Computed values

Formula & Case & Theory & Remark & Decadic logarithm of the uptake rate ratio r(W(110))/r(Al2O3) at 150 °C \\
\hline
pair of bare W(110) and, as its reference, amorphous Al2O3 with 7.2 OH/nm² & initial uptake of tetrakis(dimethylamido)hafnium after the inhibitor bis(dimethylamino)dimethylsilane (100 Pa; a layer with a one-molecule gap in each cell wherever it stays), precursor pressure of 10 Pa & transition-state theory on r2SCAN+rVV10 (no better than guessing on published processes) & this method missed its lab check on sticking probabilities; first steps on ideal surfaces, not a film's selectivity; one patch of a glass that a learned potential made; the slab has a lower form; this approach missed its lab check on selectivity; uptake on W(110) may be too high & 0.0 \\